Formula, Symmetry, Case, Functional, Remark, Result
MnSb2Se4, "P-1, #2", "point defect V_Mn^{×} (site 2 of 2), 28-atom cell", LDA, not the ground state; doubtful, spin polarization P close to the Fermi level 78.71 %
Ge9Sn, R3m, -, PBEsol, -, density of states N(E) averaged over approximately EF ± 0.4 eV 0.062 states/eV per atom
TiSnS3Se, "P3m1, #156", "point defect Se_Sn^{×}, 24-atom cell", PBE+D3(BJ), -, calculated HOMO-LUMO gap 0.131 eV
FeCoMnNi(110) surface, "P4mm, #99", 8.2 Å film, PBE, -, magnetic moment 2.20 μ_B/atom
In2GaSb3, Imm2, "(010) surface, 13.8 Å film", PBE, -, surface energy γ 0.38 J/m2
Ge2Sc3SbSe4Te4, "C222, #21", -, PET-OMat-S (machine-learned potential), doubtful: the cell and its end members may not have kept one structure, mixing enthalpy with respect to I-4m2 GeSc2Se2Te2 and I-4m2 GeSb2Se2Te2 12.41 meV per atom
InAlMgO4, "R3m, #160", -, r²SCAN, doubtful, directional harmonic mean hole mass ⟨1/mh*⟩⁻¹ 2.553 m₀
NiCu4, "C2/m, #12", -, PBE, -, volume per atom 11.7 Å³ per atom
Cd2Be2S3Te(11-20) surface, "P3m1, #156", 3.9 Å film, MACE-MPA-0 (machine-learned potential), -, surface energy γ 0.01 J/m2
TiGeSi, -, "(010) thin film, about 8 Å thick (on the ordered crystal's own axes)", LDA, -, density of states N(E) averaged over approximately EF ± 0.2 eV 0.548 states/eV per atom
WGeSi, "I4mm, #107", "point defect Sn_Ge, 1 in 9", PBE, -, density of states N(E) averaged over approximately EF ± 0.4 eV 0.216 states/eV per atom
GaAs (gallium arsenide), -, "point defect H_i^{×}, 32-atom cell, Ga-rich", r2SCAN+D3(BJ), doubtful: it includes the strain energy of another functional's geometry, E_form 2.05 eV